rhombohedral GeSc₂SeTe₃ in R3m by PET-MAD-S 1.6 (machine-learned potential) (remark: doubtful: it includes the strain energy of another functional's geometry) => energy of formation -1.10 eV/atom
HfW3O8 in C2/m by r2SCAN meta-GGA (remark: doubtful: it includes the strain energy of another functional's geometry) => energy of formation -2.32 eV/atom
Sr2TiPbO6 in P4/mmm by DFT (PBE) (remark: doubtful: it includes the strain energy of another functional's geometry) => energy of formation -2.31 eV/atom
TmCrSi in Pnma by DFT (PBE) => energy of formation -0.39 eV/atom
Pb3SnTi2O9 in Cmmm by LAK (remark: doubtful: it includes the strain energy of another functional's geometry) => energy of formation -2.34 eV/atom
trigonal ordered Hg₀.₅Zn₀.₅Se in P3m1, P3m1-ordered, unlike-pair fraction 38% by PET-MAD-S 1.6 (machine-learned potential) => energy of formation -0.53 eV/atom
monoclinic FePtGeSi in P2₁ by DFT (PBEsol) (remark: doubtful) => energy of formation -0.35 eV/atom
Mn2SbBr in R3m by DFT-LDA => energy of formation 0.04 eV/atom
cubic MgLu₂S₄ in Fd3̄m by PW91 (remark: doubtful: it includes the strain energy of another functional's geometry) => energy of formation -1.96 eV/atom
GaAlAsSb in Pm by WC => energy of formation -0.23 eV/atom
TaCu in P-6m2 by DFT (PBEsol) => energy of formation 0.26 eV/atom
cubic Laves phase SrAl₂ by DFT (PBEsol) => energy of formation -0.28 eV/atom
tetragonal Cs₂BaSnI₆ in P4/m by r2SCAN meta-GGA (remark: doubtful: it includes the strain energy of another functional's geometry) => energy of formation -1.61 eV/atom
rhombohedral ordered HgS₀.₅Se₀.₅ in R3̄m by DFT (PBEsol) => energy of formation -0.07 eV/atom
orthorhombic ordered W₀.₂₅Mo₀.₇₅Te₂ in Pmm2 by r2SCAN+rVV10 => energy of formation -0.25 eV/atom
trigonal ZrCrN₂ in P3̄m1 by DFT (PBE) (remark: not the ground state) => energy of formation -0.82 eV/atom
monoclinic ordered YSc₁.₅Al₀.₅N₃ in C2/m by DFT (PBE) => energy of formation -1.58 eV/atom
orthorhombic WAg in Cmmm by TPSS (remark: doubtful: it relaxed to a cell whose proportions differ from the given one's by over 8%) => energy of formation 0.68 eV/atom
wurtzite cadmium(II) telluride in P6₃mc, input structure: wurtzite (B4) by WC => energy of formation -0.38 eV/atom; vs lab value: CdTe (F-43m): formation enthalpy = -92.5 kJ/mol (single crystal, 298 K)
monoclinic Al₄SnO₈ in C2/m by SevenNet-0 (machine-learned potential) => energy of formation -2.71 eV/atom
rhombohedral ordered Ge₀.₇Si₀.₃ in R3m by DFT (PBE) => energy of formation 0.02 eV/atom
monoclinic ordered Mg₀.₂₅Cd₀.₂₅Zn₀.₅O in C2, C2-ordered by PBE+D3(BJ) (remark: doubtful: it includes the strain energy of another functional's geometry) => energy of formation -1.60 eV/atom
rhombohedral ordered ScIn₀.₅Ga₀.₅O₃ in R3 by SevenNet-l3i5 (machine-learned potential) => energy of formation -2.57 eV/atom
tetragonal YSc₃AlN₅ in I4mm by DFT (PBEsol) => energy of formation -1.75 eV/atom
hexagonal Ni₇Al₂Si₂ in P6̄m2 by PET-OMat-S (machine-learned potential) => energy of formation -0.47 eV/atom
rhombohedral TiMoN₂ in R3̄m by DFT (PBE) (remark: doubtful: it includes the strain energy of another functional's geometry) => energy of formation -0.99 eV/atom
tetragonal GeBi₂S₄ in I4̄m2 by PET-OMat-S (machine-learned potential) => energy of formation -0.21 eV/atom
tetragonal SrAgSCl in P4/nmm by SevenNet-0 (machine-learned potential) => energy of formation -1.41 eV/atom
monoclinic WHf₂SiO₈ in P2 by MS2 => energy of formation -2.85 eV/atom
orthorhombic NaAuO in Cmme by revPBE => energy of formation -0.71 eV/atom
orthorhombic GeBi₂S₂Te₂ in Imm2 by r2SCAN+rVV10 (remark: doubtful: it includes the strain energy of another functional's geometry) => energy of formation -0.17 eV/atom
monoclinic Sn₃ZnO₄ in Cm by rev-vdW-DF2 => energy of formation -1.28 eV/atom